First-principles data

Task: estimate the HSE06 on r²SCAN geometries result for W_i in amorphous Ta3N5 (charge q = +6, average of all cells) (remark: not checked against measurements; a learned potential made the glass; a saddle is unconfirmed; a lower path may be missing; the glass settles at the lowest site, which raises the barrier).
Answer: barrier to migrate 10 Å from its lowest site 8.22 eV

Q: What does LDA + Kubo-Greenwood on PBEsol geometries give for a-Ru35Zr65 (generated by the melt-quench method, ionic motion neglected) (remark: the same calculation in r2SCAN missed its lab check on glasses; not fully relaxed; a learned potential made the glass)?
A: The residual resistivity is 137 μΩ cm.

Q: What does PBE0-D3(BJ)/SMD//B3LYP-D4 give for the aqueous cleavage of the Si-O bond of Si(OH)3-OGa(OH)2(H2O) (a cluster model of a silicate of Ga) by HF2⁻ (3 further explicit waters, etchant at 1 mol/L, associative path) (remark: this method missed its lab check; includes the metal's uptake of water; the metal may hold too few waters; forms with a further bridge, which can be much lower, were left out)?
A: The Gibbs energy of the reactant complex relative to the separated reactants (25 °C) is -14.2 kJ/mol.

Task: estimate the LDA result for wurtzite ZnO co-doped with Na (16.7% of cation sites) and Y (16.7% of cation sites) (zero pressure, one Zn32Na8Y8O48 SQS, single-domain state) (remark: the same calculation in r2SCAN+rVV10 missed its lab check; uncertain, as one strain is very soft).
Answer: piezoelectric constant d31 -10.9 pm/V and piezoelectric constant d15 -16.4 pm/V

Task: estimate the RPBE ΔSCF on r²SCAN+rVV10 geometries result for a Cl atom (bonded to Mo, and to Ir of the surface; Cl-Mo 2.54 Å, Cl-surface Ir 2.41 Å) of intact adsorbed MoOCl4 on Ir(111)-(2×2) with 0.25 ML of O in fcc sites (adsorption density 0.98 nm⁻²) (remark: its lab check passed, but had no case like this; at best metastable, as a reacted form is lower).
Answer: core-level Cl 2p3/2 binding energy (from the Fermi level, calibrated to one measured line) 198.20 eV

Q: What does r²SCAN+rVV10 give for a Ga dangling bond (backed by two As and one O) near the interface of Al2O3 on cation-terminated In0.5Ga0.5As(001) (0.5 Å into the In0.5Ga0.5As from interface 2, the lower cation-terminated (001) face of In0.5Ga0.5As against Al2O3, total charge 0, reaction: among the atoms of Ga-H + H′2, a step that breaks In-H and H-H and forms Ga-H, In-O and H-H) (remark: one path at one site in one model; the reactants have a lower arrangement; not checked against measurements)?
A: The reaction energy (final less initial state) is -0.48 eV.

Task: estimate the r²SCAN+rVV10 result for the reaction Zr* + F* + HNMe2(g) → Zr(NMe2)* + HF(g) at a top Zr atom (originally bonded to 6 F; already out on the surface, 6.4 Å from its lattice site) on fluorine-terminated m-ZrO2(-111) with a F surface density of 18.0 nm⁻² (restructured surface, 1.33 nm² supercell) (remark: not checked against measurements; includes a rearrangement of the surface; the surface has many rebuilt forms, and lower ones may exist; the surface is metastable, as it has a lower form).
Answer: reaction energy of the ligand's uptake 0.72 eV

Q: What does LAK on r²SCAN geometries give for a Zn atom (neighbours O at 1.89, 1.90 and 1.91 Å; nearest metal Ga at 2.88 Å; 2.32 Å from the defect) at an O vacancy (charge +2; the missing O was bonded to 1 Ga and 3 Zn; nearest metals Zn at 2.3 Å, Zn at 2.4 Å, Zn at 2.5 Å, Ga at 3.1 Å and Zn at 3.4 Å) in a-Ga-Zn-O (cation ratio Ga:Zn = 1:5) (remark: such values missed their lab check; a learned potential made the glass; includes a lasting rearrangement of the glass)?
A: The quadrupole coupling C_Q of ⁶⁷Zn is 56.1 MHz and the field-gradient asymmetry η is 0.17.

Task: estimate the HSE06 on r²SCAN geometries result for an O atom (bonded to 2 In and 2 Zn; 2.97 Å from the defect) at interstitial H (charge -1; as H on metal; nearest metals In at 1.8 Å, In at 1.9 Å, Zn at 2.9 Å, In at 3.0 Å and In at 3.2 Å) in a-In-Zn-O (cation ratio In:Zn = 2:1) (remark: such values missed their lab check; a learned potential made the glass; usually not the lowest form at this charge).
Answer: quadrupole coupling C_Q of ¹⁷O -2.26 MHz

Q: What does PBEsol give for the Sb impurity on the (111) surface of copper (space group Fm-3m, cubic) (Sb adatom attached to the close-packed B-type step (triangular microfacet) of unreconstructed vicinal (332), terrace width 11.7 Å, one Sb per 7.6 Å of step)?
A: The height above the unrelaxed step edge is 0.09 Å, the offset from the unrelaxed step edge towards the lower terrace is 2.19 Å and the shortest Sb-Cu distance is 2.60 Å.

Q: What does HSE06 give for B on C's site next to Ga on Si's site in 4H-SiC (space group P63mc) (4H polytype, charge -1, spin 1/2, on the hexagonal site of Si and the quasi-cubic site of C, about Cs symmetry, nucleus: Si with 3 C at 1.89 to 1.90 Å and 1 B at 1.91 Å, 1.91 Å from the atom with the most spin, mean of 2 alike)?
A: The net spin on the atom (in its Voronoi cell) is 0.018 electrons, the net s spin on the atom (in its PAW sphere) is -0.002 electrons and the net d spin on the atom (in its PAW sphere) is 0.009 electrons.

Task: estimate the r2SCAN result for Ca migration by the vacancy mechanism in RuTi (space group Pm-3m) (on Ti's site, paired with a vacancy of Ti).
Answer: Bader charge of Ca (in the lowest state) 1.15 e, magnetic moment of Ca (in the lowest state) 0 μB, relaxation volume (in the lowest state) 2.1 Å³, shortest Ca-Ru distance (in the lowest state) 2.70 Å and shortest Ca-Ti distance (in the lowest state) 3.09 Å

Q: What does LDA give for tetragonal (P42/nmc) Hf0.25Zr0.75O2 with Ga on 12.5% of the cation sites and compensating vacancies on 3.12% of the O sites (stress-free, one quasi-random Zr21Hf7Ga4O62 cell) (remark: the same calculation in r2SCAN+rVV10 missed its lab check; the polar phase is strongly distorted; the tetragonal cell is distorted, and is tetragonal only on average)?
A: The energy relative to the polar Pca21 phase is -46.3 meV per formula unit.

Task: estimate the HSE06-D3(BJ)//r²SCAN+rVV10 result for the reaction Si2H5* → SiH2* + SiH3* (decomposition of an adsorbed fragment; the group's SiH3 moves to a surface Ge atom that is three or more bonds from its site, and its Si atom bonds to a surface Ge atom that is two bonds from its site) at the two atoms of one dimer (Ge-Si2H5 and Ge-H) on (001)-(2×1) surface of Ge, clean away from the reaction site (lateral cell area of 2.56 nm²) (remark: not checked against measurements; a state with two lone dangling bonds may have a lower, spin-polarized form; other bonds change too; the reference surface relaxed to a lower form).
Answer: reaction energy 0.33 eV

Task: estimate the RPBE//r²SCAN+rVV10 result for the reaction B(C2H5)3(g) → B(C2H5)2* + C2H5* (dissociative adsorption; B(C2H5)2 goes to the N atom and C2H5 to the Ga atom) at two bonded surface atoms (bare Ga and bare N) on clean GaN(11-20) surface (lateral cell size 1.14 nm²) (remark: r2SCAN+rVV10 missed its lab check on barriers).
Answer: activation barrier (from the adsorbed state) 0.44 eV, transition-state energy (relative to the separated reactants) 0.63 eV, reverse barrier 1.17 eV and overall barrier (largest rise from any state to a later one) 0.63 eV

Q: What does ωB97M-V/SMD//B3LYP-D4 give for the aqueous cleavage of the Si-N bond of Si(OSiH3)2(NH2)-NHSiH3 (a cluster model of silicon oxynitride) by HF with H3PO4 (3 further explicit waters, etchant at 1 mol/L, its parts already together, associative path) (remark: this method missed its lab check; probably overstates the barrier, as another protonated group would leave first; ωB97M-V's Si-N barriers are far below those from measured etch rates)?
A: The gas-phase electronic part of the Gibbs energy barrier at 25 °C is 196.3 kJ/mol, the continuum solvation part of the Gibbs energy barrier at 25 °C is -114.7 kJ/mol, the zero-point part of the Gibbs energy barrier at 25 °C is -4.7 kJ/mol, the thermal enthalpy part of the Gibbs energy barrier at 25 °C is 3.1 kJ/mol and the entropic (-TΔS) part of the Gibbs energy barrier at 25 °C is -8.8 kJ/mol.